First-principles data

Ca4Sc4AlZn15 (R3m)
functional: DFT-PBEsol
remark: doubtful: the average over energy may be far from the value at the Fermi level itself, and can even change the other way
density of states N(E) averaged over approximately EF ± 0.4 eV: 0.565 states/eV per atom

orthorhombic Ge5La (Immm), neutral point defect O_i, periodic cell with 24 atoms
functional: DFT-r2SCAN
density of states N(E) averaged over approximately EF ± 0.4 eV: 0.376 states/eV per atom

monoclinic Al3Au7La2 (P2/m), point defect Ga_Al (next to 2 Al and 6 Au), on 1 of 6 sublattice sites
functional: DFT-r2SCAN
density of states N(E) averaged over approximately EF ± 0.4 eV: 0.427 states/eV per atom

tetragonal HfRhScZn (P4mm)
functional: DFT-r2SCAN
density of states N(E) averaged over approximately EF ± 0.4 eV: 0.633 states/eV per atom

BaPtSnGe2 (I4mm), Pd substituting for Pt, 1 in 5
functional: DFT (LDA)
density of states N(E) averaged over approximately EF ± 0.4 eV: 0.370 states/eV per atom

cubic PoY (Fm-3m), point defect Bi_Po, x_Bi = 12.5%
functional: DFT-PBEsol
density of states N(E) averaged over approximately EF ± 0.4 eV: 0.618 states/eV per atom

monoclinic AlGa2InN2P2 (P2)
functional: WC
density of states N(E) averaged over approximately EF ± 0.4 eV: 0.087 states/eV per atom

tetragonal AlCa4Zn (P4/mmm), neutral point defect V_Zn, periodic cell with 24 atoms
functional: mBEEF
density of states N(E) averaged over approximately EF ± 0.4 eV: 0.743 states/eV per atom

rhombohedral C5Hf4Ti4 (R3m), point defect Mo_Ti (3-fold site), x_Mo = 6.25%
functional: DFT-HSE06
remark: doubtful: the average over energy may be far from the value at the Fermi level itself, and can even change the other way
density of states N(E) averaged over approximately EF ± 0.4 eV: 0.288 states/eV per atom

trigonal NbTaW4 (P-3m1), point defect Zr_Ta, on 1 of 6 sublattice sites
functional: DFT-r2SCAN
density of states N(E) averaged over approximately EF ± 0.4 eV: 0.516 states/eV per atom

tetragonal Cu2Ga2NiPdZr2 (P-4m2), point defect Zn_Ga, on 1 of 8 sublattice sites
functional: DFT-PBEsol
density of states N(E) averaged over approximately EF ± 0.4 eV: 0.460 states/eV per atom

TiTaSn4 (I4/mcm), Zr substituting for Ta, 1 in 4
functional: mBEEF
density of states N(E) averaged over approximately EF ± 0.4 eV: 0.649 states/eV per atom